## otherwise adsorbate-free GaP(110), reaction Al(CH3)2* → AlCH3* + CH3* (decomposition of an adsorbed fragment; the group's CH3 moves to a surface Ga atom that is bonded to its site, and its Al atom bonds to a surface P atom that is two bonds from its site) at two bonded surface atoms (Ga-CH3 and P-Al(CH3)2), 1.25 nm² surface cell
r²SCAN+rVV10 results
remark: the surface rearranged as it relaxed; charges from the smooth valence density
QTAIM charge on the reacting P atom at the transition state: -1.24 e
QTAIM charge on the reacting Ga atom at the transition state: 0.89 e
QTAIM charge on the reacting Al atom at the transition state: 2.15 e
QTAIM charge on the reacting C atom at the transition state: -0.36 e

## pristine (110) facet of InP, reaction In(CH3)3(g) → In(CH3)2* + CH3* (dissociative adsorption; In(CH3)2 goes to the P atom and CH3 to the In atom) at two top atoms that face each other across a trough (bare In and bare P), 1.47 nm² surface cell
r²SCAN+rVV10 results
remark: the saddle covers only a later part of the step; the saddle may be that of another motion; charges from the smooth valence density
QTAIM charge on the reacting P atom at the transition state: -0.97 e
QTAIM charge on the reacting C atom at the transition state: -0.30 e